DFT results

* Al3Hf (space group I4/mmm, #139), self-supporting film (orientation (001), thickness 1.11 nm), Al3Ti-type (D022), 5 atomic planes, Al-terminated top and bottom, 300 K, transport direction [010]: DFT (r2SCAN) (remark: not checked against measurements) ballistic electrical conductance per unit width with a rigid -0.2 eV shift of the Fermi level 6.27 G₀/nm, ballistic electrical conductance per unit width with a rigid -0.1 eV shift of the Fermi level 6.30 G₀/nm, ballistic electrical conductance per unit width with a rigid +0.1 eV shift of the Fermi level 6.75 G₀/nm, ballistic electrical conductance per unit width with a rigid +0.2 eV shift of the Fermi level 6.11 G₀/nm
* Pd2Al3 (space group P-3m1, #164), self-supporting film (orientation (11-20), thickness 0.84 nm), 4-monolayer film, J ∥ [0001], 300 K: PBEsol on rescaled r²SCAN geometries (remark: not checked against measurements) Sharvin conductance per unit width 6.62 G₀/nm, ballistic conductance per unit area 0.609 ×10¹⁵ S/m², Sharvin conductance per unit area relative to the bulk value 1.32, σ/σ_bulk in the constant relaxation time approximation with τ = τ_bulk 1.07